Simulation summary

β-Si3N4(0001) surface with 6.0 NH2 and 6.0 NH groups per nm², C atom (in a molecule with no bond to the surface; bonded to 2 H, N and C; C-N 1.46 Å, C-C 1.52 Å) of intact adsorbed Ta(NtBu)(NEt2)3, coverage 0.67 per nm² by PBEsol ΔSCF on r2SCAN+rVV10 geometries (remark: not checked against measurements) → core-level C 1s binding-energy shift (relative to C bonded to 2 H, N and C in gaseous Ta(NtBu)(NEt2)3, a mean over 6 such atoms) -1.43 eV
elementary step MoI4* + H* ⟶ MoI3* + HI* on H-precovered Mo(110) at 10.7 H per nm², 1.12 nm² cell by RPBE//rev-vdW-DF2 (remark: it may split as it lands; the barrier may be too high, as the path starts above the reactants' lowest state; close to its periodic image, so may depend on the cell's size; only an estimate, as no saddle converged) → activation energy relative to the separately adsorbed reactants 2.31 eV
BN in F-43m, O–H complex (O(N)–H(i)), charge 0, C3v symmetry by RPBE at r2SCAN's lattice → length of the defect's H-B bond 1.131 angstrom, average distance between the defect O atom and 3 neighboring B atoms 1.552 angstrom
In2O3 in the amorphous state, O atom (neighbours In at 2.11 Å (which has 5 O), In at 2.19 Å (6 O), In at 2.31 Å (6 O), In at 2.34 Å (6 O), In at 2.62 Å (6 O); 2.44 Å from the defect) at an O vacancy (charge +2; the missing O was bonded to 3 In; nearest metals In at 2.2 Å, In at 2.3 Å, In at 2.4 Å, In at 3.1 Å and In at 3.2 Å) by r2SCAN (remark: not checked against measurements; a learned potential made the glass; without the cell's charged background, about 0.2 eV higher per unit of positive charge; with the core hole its sign may differ) → O 1s BE shift (initial state only) vs. mean O BE of the defect-free film 0.43 eV, initial-state O 1s core-level binding energy shift relative to the same atom in the defect-free structure 0.51 eV
interstitial-type O defect in an electrode/dielectric/electrode stack of Ru(0001) and amorphous HfO2, 3.0 Å from the electrode's outer plane at interface 1, 10.5×10¹³ per cm² by LAK (remark: one site in one model; includes another atom's leaving its site; only its sign was checked against measurements) → electron Schottky barrier shift (positive if the effective work function rises) -0.04 eV
RuAl (CsCl prototype), Σ3 (111)[1-10] symmetric tilt grain boundary, Zr on Ru site, most stable site, one solute atom per 0.62 nm² by r2SCAN → nearest Al neighbour distance from the Zr solute 2.74 angstrom, nearest Ru neighbour distance from the Zr solute 2.77 angstrom, Bader charge of the Zr solute 1.33 e, Hirshfeld magnetic moment of the Zr solute 0.00 Bohr magnetons, Zr solute Voronoi volume 15.1 Å^3
hydroxylated α-Al2O3(0001) surface with 15.3 bridging OH groups per nm², surface O atom (bonded to H and 2 Al, and to Hf of the adsorbate; donating 2 H bonds to O; 0.1 Å above the adsorbate-free surface's top heavy atom) beside the adsorbed product of the step O-H* + HfI4 → O-HfI3* + HI, coverage 0.73 per nm² by r2SCAN on r2SCAN+rVV10 geometries (remark: the product may have lower forms) → Bader charge on O in the ground state -1.49 e, atoms-in-molecules (AIM) charge on O with the core vacancy present and its charge counted -0.93 e
Ir(Me-amd)(CO)2 adsorbed on Ir(111) precovered with 5.6 CO per nm², 1.61 nm² cell, Me-amd: N,N'-dimethylacetamidinate by rev-vdW-DF2 → d_max(Ir-C) within the adsorbate 2.07 angstrom, d_max(C-O) within the adsorbate 1.18 angstrom
monoclinic HfO2 in P2_1/c, Nb–Sr complex (NbHf–SrHf), charge -2, spin 1/2, about C1 symmetry, nucleus: O with 1 Hf at 1.98 Å, 1 Nb at 1.99 Å and 1 Sr at 2.43 Å, 1.99 Å from the atom with the most spin by HSE06 → principal component of A(¹⁷O) with the smallest absolute value -7.10 MHz, principal component of A(¹⁷O) with the second-largest magnitude 8.21 MHz, largest-magnitude principal value of the ¹⁷O hyperfine tensor 10.2 MHz, core-polarisation term of the isotropic ¹⁷O HFCC 2.22 MHz
non-crystalline HfO2 layer over a non-crystalline In3GaZn2O8 underlayer, Zn atom (bonded to 4 O at 1.90 to 2.12 Å; 2.1 Å from the defect's centre; 5.5 Å into the amorphous In3GaZn2O8 from the interface) at an O vacancy (charge +2; 4.0 Å into the amorphous In3GaZn2O8 from the interface) in a stack by HSE06 (remark: one small model of the interface; atoms move off their sites; the defect has rebonded away from its first site) → ground-state intrinsic atomic orbital charge q_IAO of Zn 1.51 e
thermal ALD of MoSi2 on Si-terminated hexagonal MoSi2(10-11) from MoCl4, then SiH3N(CH3)2, doses: 10 Pa for 2 s then 100 Pa for 10 s, with 5 s purges by a mean-field microkinetic model on optB88-vdW//rev-vdW-DF2 (worse than guessing on published processes) (remark: this model missed its lab check; some by-products' volatility is assumed; saturation is unsure, as dense layers rebuild the surface; self-limited growth, off the film's composition, with solid C favoured) → net Mo deposition per ALD cycle at 300 °C 0.25 atoms/nm², net Si deposition per ALD cycle at 300 °C 0.086 atoms/nm²
luzonite-type Ga0.75Al0.25As, substitutional I impurity at the As site (IAs), an ordered alloy by r2SCAN with HSE06 band edges → transition level ε(+2/0) measured from the VBM 1.38 eV, transition level ε(+2/0) measured down from the CBM 0.29 eV